DFT results

crystal	symmetry	system	method	remark	result
BiMg5Rh6	No. 65	(010) face, 6.6 Å thick film	N12	doubtful: it includes the strain energy of another functional's geometry	surface energy per unit area 1.83 J/m²
AsRu6Ti5	No. 71	(001) face, 12.9 Å thick film	r²SCAN	-	work function 4.64 eV
Hf3Zr3GaBi2	P-62m	(10-10) surface, 19.7 Å film	r²SCAN	-	density of states within about 0.2 eV of the Fermi energy 0.715 states/eV per atom
C4FeSc3	No. 71	-	r²SCAN	-	magnetic moment 0.23 μB/atom
CaMgP4Si2	No. 82	(100) face, 15.8 Å thick film	TASK	-	VBM depth below vacuum 5.56 eV
Ca3Zn2Ga9	C2/m	Ba substituting for Ca (12-fold site), 1 in 6	r²SCAN	-	substitutional energy 0.40 eV
Bi2SSb2Te5	No. 10	isolated sheet, 1L nanosheet	TASK	-	theoretical energy band gap 1.32 eV
Pt4S2Se3Te3	-	Bi substituting for Te (site 1 of 3) in a sheet, 1 in 6	r²SCAN+D3(BJ)-ATM	doubtful	work function 4.65 eV
AgIn3	Pm-3m	-	LDA	doubtful	density of states within about 0.4 eV of the Fermi energy 0.411 states/eV per atom
AgAl5	P-3m1	-	PET-OMAD-S (machine-learned potential)	-	formation energy per atom -0.03 eV/atom
LiNbO3-type zinc metagermanate	-	-	GW (G₀W₀@r²SCAN)	-	theoretical maximum bandgap in the neighbourhood of the Fermi energy 4.125 eV; theoretical gap between the highest occupied and lowest unoccupied levels 4.125 eV
AsHgP	-	film, in (11-20) orientation,, ~9 Å thick, indexed on the ordered crystal's axes	HSE06	doubtful: this k-mesh is coarse for a metal	VBM depth below vacuum 4.79 eV